Calculated properties

formula  case  method  remark  ¹⁷O quadrupole coupling C_Q (eQV_zz/h) [MHz]
low-density amorphous InGaZnO<sub>4</sub> (5.53 g/cm³)  O atom (bonded to 1 In, 1 Ga and 2 Zn at 1.94 to 2.22 Å), defect-free, quenched sample 1  LAK on r²SCAN geometries  such values missed their lab check; a learned potential made the glass  -0.85
amorphous In-Ga-Zn oxide (In:Ga:Zn = 2:2:1)  O atom (bonded to 2 In and 1 Ga; 3.40 Å from the defect) at interstitial H (charge +1; as a hydroxyl; nearest metals Ga at 2.5 Å, Zn at 2.6 Å, In at 2.8 Å, In at 2.8 Å and In at 3.0 Å)  LAK on r²SCAN geometries  such values missed their lab check; a learned potential made the glass  4.51